DFT results

Within DFT-HSE06, monoclinic DyY$_{3}$S$_{6}$ in P2$_{1}$/m (remark: 4f levels left out) is found to have a calculated min. direct gap of 1.94 eV and a calculated E$_{gap}$ with SO coupling of 1.93 eV. Within DFT-r2SCAN, Ag3 Gd1 Ir3 Li1 O32 S8(11-1) surface in C2, #5 (remark: may be polar) is found to have an E$_{surf}$ of 0.6 J/m^2. Within HSEsol, tetragonal CaSiP$_{2}$ in I-42d is found to have an enthalpy of formation of -0.8 eV atom⁻¹. Within DFT-r2SCAN, perovskite SrGeO$_{3}$ is found to have a theoretical density of 6.29 g cm⁻³, an energy above the convex hull of competing phases of 84 meV per atom and a cohesion energy of 5.28 eV atom⁻¹. Experimentally, SrGeO3 (triclinic, P-1) has a density of 4.47 g/cm³ (direct density measurement). Within r2SCAN+rVV10, the (001) surface plane of tetragonal Sr$_{2}$La$_{5}$O$_{3}$N$_{4}$ in I4/mmm is found to have an E$_{surf}$ of 0.7 J/m^2. Within r2SCAN+D4, rhombohedral Sc$_{3}$Bi$_{2}$Br$_{2}$ in R-3m is found to have an average volume per atom of 28 Å^3/atom. Within DFT-r2SCAN, tetragonal FePt$_{2}$Cd in P4/mmm is found to have an enthalpy of formation of -0.4 eV atom⁻¹. CsBaTaO4 in P4/nmm was studied in r2SCAN+rVV10, where its enthalpy of formation equals -3.0 eV atom⁻¹.